Calculations on a Zn atom (neighbours O at 1.85, 1.85 and 2.13 Å; nearest metal In at 3.23 Å; 1.99 Å from the defect) at an O vacancy (charge +2; the missing O was bonded to 2 In and 1 Zn; nearest metals Zn at 2.0 Å, In at 2.0 Å, In at 2.6 Å, Ga at 3.1 Å and Ga at 3.2 Å) in amorphous InGaZnO4 generated with a cooling rate of 270 K/ps with LAK on r2SCAN geometries (remark: such values missed their lab check; a learned potential made the glass; the sign means little, as η is near 1) yield an electric quadrupole interaction constant C_Q(⁶⁷Zn) of -49.3 MHz and an EFG asymmetry parameter η of 0.97.